trigonal ordered MoS0.5Se1.5 (space group P3m1) was studied in PBE (remark: doubtful: it includes the strain energy of another functional's geometry), where its formation enthalpy equals -0.7 eV atom⁻¹. orthorhombic Al1 Au1 F4 (space group Cmmm) was studied in PBE+D3(BJ), where its formation enthalpy equals -2.3 eV atom⁻¹. Within PBEsol, tetragonal Eu1 O6 Sr1 Ti2 (space group I-42m) is found to have a formation enthalpy of -3.3 eV atom⁻¹. In3Ga4AlSb8 (space group Pm) was studied in PBE, where its formation enthalpy equals -0.1 eV atom⁻¹.